Simulation summary

At the r2SCAN+rVV10 level, Ag3LaSb2 [Pmma] shows a ΔHf of -0.54 eV per atom. According to r2SCAN, Pd3BaSi5 [R3m] has a ΔHf of -0.52 eV per atom. According to r2SCAN, Sc2MnBaS5 [Pnma] has a ΔHf of -2.00 eV per atom. At the r2SCAN level, BaIn2Ge2As2 [R-3m] shows a ΔHf of -0.54 eV per atom. According to r2SCAN, AlAgV2 [P4/nmm] has a ΔHf of -0.20 eV per atom. According to r2SCAN, AuFeSi2 [P21] has a ΔHf of -0.15 eV per atom. According to r2SCAN, cubic perovskite potassium magnesium hydride has a ΔHf of -0.36 eV per atom. According to r2SCAN, Sc2CaSi2 [Pmmn] has a ΔHf of -0.69 eV per atom. At the r2SCAN level, GaZnN2 [P3m1] shows a ΔHf of -0.29 eV per atom. At the r2SCAN level, Sc3B4 [Immm] shows a ΔHf of -0.71 eV per atom. At the r2SCAN level, RhYLa2O6 [Pmn21] shows a ΔHf of -3.05 eV per atom. At the r2SCAN level, Ta3N2 [Pbcn] shows a ΔHf of -0.84 eV per atom. According to r2SCAN, RuCa3O5 [P21] has a ΔHf of -2.51 eV per atom. At the r2SCAN+rVV10 level, SnGeSiS6 [P-1] shows a ΔHf of -0.49 eV per atom. At the r2SCANh level, Sm2Ba3O6 [R-3c] shows a ΔHf of -3.18 eV per atom. At the r2SCAN level, NbZrBaSe5 [P-1] shows a ΔHf of -1.54 eV per atom. According to r2SCAN+rVV10, SnLa2S [R-3m] has a ΔHf of -1.61 eV per atom. At the r2SCAN level, TiZr5N2 [P-6m2] shows a ΔHf of -0.94 eV per atom. At the r2SCAN level, AuPtDy [Pnma] shows a ΔHf of -1.08 eV per atom. According to r2SCAN, RhCo3Si2 [P21/m] (no spin) has a ΔHf of -0.36 eV per atom. At the r2SCAN level, LaNiO3 [R-3c] shows a ΔHf of -2.49 eV per atom. According to r2SCAN, BaB2C2 [I4/mcm] has a ΔHf of -0.30 eV per atom. According to r2SCAN, WRuO4 [P-421m] has a ΔHf of -1.76 eV per atom. According to r2SCAN+U, FeCr2O4 [I41/amd] has a ΔHf of -2.17 eV per atom. In the lab, FeCr2O4 (chromite, Fd-3m) shows a formation enthalpy of -1444.7 kJ/mol (298 K). At the r2SCAN level, ScIn2N3 [Pnma] shows a ΔHf of -0.53 eV per atom. According to r2SCAN, ZrRh2O5 [P-1] has a ΔHf of -1.83 eV per atom. According to r2SCAN+rVV10, FeGeS2 [P21/m] has a ΔHf of -0.31 eV per atom. According to r2SCANh, KBi2CuS4 [Cmc21] has a ΔHf of -0.65 eV per atom. At the r2SCAN+rVV10 level, AuGeSe3 [C2/m] shows a ΔHf of -0.14 eV per atom. At the r2SCAN level, Au2RuMoO6 [P-1] shows a ΔHf of -1.14 eV per atom. At the r2SCAN level, Sr3Nb2CS4 [P2/m] shows a ΔHf of -1.76 eV per atom. At the r2SCAN level, alpha-calcium fluoride shows a ΔHf of -4.25 eV per atom. In experiments on it, the formation enthalpy is -1228 kJ/mol (cubic).